Formula & Symmetry & System & Functional & Remark & Result \\
\hline
a single Ta adatom on Ir(111) & - & - & r2SCAN+rVV10 & this method missed its lab check on metal adatoms & adsorption energy relative to the free atom (negative = bound) -8.335 eV \\
CHCHCC adsorbed on Mo(321) & - & - & optB88-vdW//rev-vdW-DF2 & the same calculation in rev-vdW-DF2 missed its lab check & formation energy referenced to gas-phase CH$_4$ and H$_2$ 3.07 eV \\
a-SiO$_2$ with 4.1 OH/nm² & - & etch step (*O)3Si(OH) + HCl(g) → (*O)2SiCl(OH) + *OH (HCl breaking the Si-O back bond), at a site where one Si atom starts bonded to O at 1.60, O at 1.63, O at 1.64, O at 1.64 Å, 1.45 nm² cell & rev-vdW-DF2//r2SCAN+rVV10 & not checked against measurements; one patch of a glass that a learned potential made; one site of one small amorphous model; the surface is metastable, as it has a lower form & adsorption energy of the unreacted molecule (negative = exothermic) -0.33 eV; reaction energy ΔE$_r$ from the isolated reactants to the product -0.42 eV; ΔE$_{rxn}$ (separated reactants → product, most favourable site found) -1.01 eV \\
ordered Hf$_{0.5}$Zr$_{0.5}$O$_2$ & Pc & V$_{\mathrm{O}}$-Al$_{\mathrm{Hf}}$ pair, polar orthorhombic phase, Hf and Zr in alternate (001) planes, charge 0, spin 1/2, on the O site with 2 Hf and 2 Zr at a mean 2.19 Å, about C1 symmetry, nucleus: Hf with 7 O at 2.07 to 2.25 Å, 3.77 Å from the atom with the most spin & HSE06 & hardly checked against measurements for such a metal; the isotropic part lacks core polarization & isotropic hyperfine coupling constant of ¹⁷⁷Hf 13.2 MHz; b(¹⁷⁷Hf) in A∥ = a + 2b 0.53 MHz \\
Ni atom dissolved interstitially in amorphous CaMgSi$_2$O$_6$ & - & charge -1, Fermi level at mid-gap, mean over cells' lowest sites & HSE06 on r2SCAN geometries & not checked against measurements; a learned potential made the glass & solution energy (atomic Ni reference) 0.20 eV \\
the gas-phase ligand exchange NbBr5 + AlH(CH3)2 → NbHBr4 + Al(CH3)2Br & - & - & ωB97X-D3(BJ) & - & entropy of reaction at 298 K and 1 bar 12.4 J/(mol K); ZPE correction to ΔH$_{rxn}$ 5.8 kJ/mol \\
H$_2$S/fluorinated rutile-SnO$_2$(110) (F_t 4.7 nm⁻², F_br 4.7 nm⁻²) & - & coverage 0.78 per nm², intact & RPA+rSE@PBEsol//r2SCAN+rVV10 & not checked against measurements; probably bound too strongly, as single excitations are large; depends on the slab's thickness & E$_{slab}$+ads − E$_{slab}$ − E$_{ads}$,free -0.86 eV \\
C$_6$H$_6$(ads) on TiSi$_2$(021) (C49 structure, Si termination, a < c < b) & - & - & rev-vdW-DF2 & - & C-C bond length of the adsorbed species 1.40 Å \\
β-Si3N4(0001) with 6.0 NH2 and 6.0 NH per nm² & - & band of the bend of CH bonded to two C and Hf (the 5th highest in wavenumber of 5 such; 5 modes per cell) at the reacting site after the step N-H* + Hf(MeCp)2Me(OMe) → N-Hf(MeCp)2(OMe)* + CH4, 1.5 nm² cell & PBEsol & such values missed their lab check in r2SCAN+rVV10; the product may have lower forms & intensity-weighted mean harmonic frequency 788 cm-1 \\
O-deficient Sc-doped monoclinic ZrO$_2$ (P21/c), 6.25% of cations replaced by Sc, 1.56% of O sites vacant to balance the dopant and 1.56% more vacant and uncompensated & - & stress-free, one quasi-random Zr30Sc2O62 cell & LDA & not checked against measurements & mean static dielectric constant at fixed strain 19.2; mean high-frequency relative permittivity 5.46; lowest principal low-frequency permittivity at constant strain, electronic plus ionic 16.1; intermediate principal clamped static permittivity ε^S 20.0; largest eigenvalue of the static dielectric tensor at fixed strain 21.6 \\
HfCl$_4$ on Cl-terminated Si(111), all top-layer Si dangling bonds capped by Cl & - & coverage 0.87 per nm², intact & r2SCAN+rVV10 & - & substrate deformation energy E$_{def}$,sub 0.00 eV; energy cost of distorting the adsorbate from its free geometry to its adsorbed geometry 0.00 eV; adsorbate-surface interaction energy relative to the deformed fragments -0.34 eV; non-local van der Waals contribution to the adsorption energy -0.25 eV; ΔZPVE upon adsorption 0.01 eV; highest-frequency harmonic mode of the adsorbate 399 cm-1 \\
amorphous mixed oxide of indium, gallium and zinc in the atomic proportions 1:3:6 & - & Zn atom (neighbours O at 1.86, 1.91 and 1.92 Å; nearest metal Zn at 2.98 Å; 2.32 Å from the defect) at an O vacancy (charge +1; the missing O was bonded to 1 In, 1 Ga and 2 Zn; nearest metals Ga at 1.9 Å, Zn at 2.0 Å, Zn at 2.3 Å, In at 2.8 Å and Ga at 3.5 Å) & r²SCAN & a learned potential made the glass; this form is never the stable one in HSE06 & spin-up minus spin-down s-electron count in the atomic PAW sphere -0.002 electrons; p-projected spin density integrated over the atomic PAW sphere 0.002 electrons; n$_d$↑ − n$_d$↓ in the atom's PAW sphere 0.009 electrons \\
gaseous RhH(CO)3⁻ & - & doublet, anion of: tricarbonylhydridorhodium & ωB97X-D3(BJ) & - & Rh Hirshfeld charge 0.00 e; H Hirshfeld charge -0.12 e; charge per CO ligand (Hirshfeld) -0.29 e; Hirshfeld spin population on the Rh atom 0.47; Hirshfeld spin population on the H atom 0.10; Hirshfeld α − β electron population per carbonyl ligand 0.14 \\
coincidence interface of tetragonal MoSi2(110) with Ta-terminated WC-type TaN(0001) & - & matched at 4:9 surface cells, rotated by 0.1°, TaN strained by 2.8% and 2.5% & RPBE & not checked against measurements; an idealized interface & work of cleaving inside the MoSi$_2$, leaving its interfacial layer attached 3.28 J m⁻² \\
reaction Ta(N(CH3)2)2(NH)* + H* → Ta(N(CH3)2)(NH)* + HN(CH3)2* on N-terminated ε-TaN(10-11) & - & - & harmonic transition-state theory on r2SCAN+rVV10//rev-vdW-DF2 & the same calculation in rev-vdW-DF2 missed its lab check on barriers; the saddle is only one stage's, and another may be higher; DFT didn't follow the whole path & log10 of the forward rate constant in s⁻¹ at 200 °C, per site at unit coverages -14.9; log10 of the forward rate constant in s⁻¹ at 300 °C, per site at unit coverages -9.9; log10 of the forward rate constant in s⁻¹ at 400 °C, per site at unit coverages -6.4; log10 of the reverse rate constant in s⁻¹ at 300 °C, per site at unit coverages 2.8 \\
F⁻ production by DEA to gas-phase SiF$_3$(OH) with SiF$_2$(OH) as the neutral fragment & - & - & r2SCAN-D4//ωB97X-D3(BJ) & not checked against measurements & thermochemical onset at 0 K 3.56 eV \\
wurtzite gallium nitride & - & Rh$_{\mathrm{i}}$, in its lowest form at each charge & HSE06 & not checked against measurements & V$_{rel}$ (q = -1, E$_F$ = VBM) 21.6 Å^3; relaxation volume in charge state -1 with the Fermi level at the conduction band minimum 15.5 Å^3; slope of defect formation energy vs. (001) biaxial tensile strain, charge state -1, Fermi level at VBM -429 meV/%; strain derivative of the defect formation energy for uniaxial stress along [100] (tensile strain positive), charge state -1, E$_F$ at the VBM, minimum over defect orientations -179 meV/%; max. dE_f/dε over orientations (uniaxial stress ∥ [100], tensile ε > 0, q = -1, E$_F$ = E$_{VBM}$) -80 meV/% \\
the reaction Al(CH3CH(CH2)CH3)3Cl* + Ti(N(CH3)2)2Cl* → Ti(CH3CH(CH2)CH3)(N(CH3)2)2Cl* + Al(CH3CH(CH2)CH3)2Cl* on Al-terminated Al3Ti(110) & - & - & rev-vdW-DF2 & this method puts whole depositions too far uphill & surface reaction energy ΔE, each adsorbate in its own cell 0.03 eV \\
the gas-phase dissociative electron attachment e⁻ + MoH(CO)3 → Mo(CO)3⁻ + H & - & - & B2GP-PLYP-D3(BJ)//ωB97X-D3(BJ) & not checked against measurements & thermochemical onset at 0 K 0.17 eV \\
bulk LaF3 & P-3c1 & etch reaction LaF3(s) + N2H4(g) → LaF3(N2H4)(g) & RPBE//r2SCAN+rVV10 & only r2SCAN+rVV10 has a lab check's verdict & overall energy of reaction per atom etched 1.64 eV \\
elementary step CH$_2$CCH* + * → CHCCH* + H* on Cu(111) & - & - & optB88-vdW//rev-vdW-DF2 & not checked against measurements & surface reaction energy ΔE, each adsorbate in its own cell 0.60 eV \\
gas-phase dissociative ionization e⁻ + SiEt(NMe2) → SiEt⁺ + NMe2 + 2 e⁻ & - & - & B2GP-PLYP-D3(BJ)//ωB97X-D3(BJ) & not checked against measurements & thermochemical onset at 0 K 10.77 eV \\
amorphous Ga-Zn-O with Ga:Zn = 1:5 & - & O atom (bonded to 2 Ga and 1 Zn; 3.05 Å from the defect) at interstitial H (charge -1; as H on metal; nearest metals Zn at 1.6 Å, Zn at 1.8 Å, Zn at 2.6 Å, Ga at 2.9 Å and Zn at 3.2 Å) & HSE06 on r2SCAN geometries & such values missed their lab check; a learned potential made the glass; usually not the lowest form at this charge & ¹⁷O quadrupolar coupling constant C_Q 5.54 MHz \\
SiCl adsorbed on Rh(111) already carrying 7.9 CO adsorbates per square nanometre & - & 1.01 nm² cell & optB88-vdW//rev-vdW-DF2 & the same calculation in rev-vdW-DF2 missed its lab check on clean surfaces & formation energy taking SiH$_4$(g), HCl(g) and H$_2$(g) as reference states -2.40 eV; ΔΔE_ads vs. clean surface (positive = weaker binding) 0.40 eV \\